Calculated properties

clean Ir(111), C atom (in C5H7CuO2; bonded to H and 2 C) of the adsorbed product of the step Cu(acac)2 → Cu(acac)* + acac*, coverage = 0.98/nm2; PBEsol ΔSCF on r²SCAN+rVV10 geometries (remark: its lab check passed, but had no case like this; the product may have lower forms; the hole is probably overscreened in this small cell; a charge-transfer final state, so the main line may lie higher); EB(C 1s) (EF = 0, calibrated to one experimental line) 283.97 eV
SrTiO3 in the amorphous state, reaction Ti-O + NH3 → Ti-NH2 + H-O of one molecule with one Ti-O bond, at one 1.77 Å bond between the attacked Ti (bonded to 5 O) and the leaving O (bonded to 1 Ti and 3 Sr, at 91°, 100° and 147° to the bond), selected for its low transition state; PBE0-D3(BJ) on r²SCAN+rVV10 geometries (remark: the same calculation in r2SCAN+rVV10 missed its lab check on reaction energies; a learned potential made the glass; other bonds change too; the search is unsure in glasses with a metal; the attacked bond doesn't fully break); energy of the product minus that of the free molecule plus the empty glass -0.14 eV
outward diffusion of P at the Pd(111) surface, 1.7 P atoms/nm², from its most stable site 2.15 to 4.3 Å deep to that up to 2.15 Å deep; r²SCAN+rVV10 + harmonic transition-state theory on rescaled rev-vdW-DF2 geometries and vibrations (remark: not checked against measurements); decadic logarithm of the 200 °C rate coefficient in s⁻¹ -12.7; decadic logarithm of the 300 °C rate coefficient in s⁻¹ -8.3; decadic logarithm of the 400 °C rate coefficient in s⁻¹ -5.1
ferroelectric orthorhombic HfO2, N_O–N_O, charge +3, spin 1/2, on the O site with 3 Hf at a mean 2.10 Å and the O site with 4 Hf at a mean 2.18 Å, about C1 symmetry, nucleus: N with 1 N at 1.17 Å and 2 Hf at 2.21 to 2.24 Å, part of the defect, 1.17 Å from the atom with the most spin; HSE06 (remark: the electron may be partly the host's own); ¹⁴N Fermi contact hyperfine constant 0.03 MHz; ¹⁴N anisotropic hyperfine constant b (A∥ = a + 2b) 19.0 MHz; ¹⁴N NQCC 4.67 MHz; electric field gradient asymmetry parameter 0.02; integrated spin magnetization in the atom's Voronoi volume 0.314 electrons; site-projected net spin of s character (PAW sphere) 0.003 electrons